Computed values

r2SCAN gives a (210)-oriented Cu2B2Te3Se surface in No. 5 a surface energy γ of 0.38 J/m^2.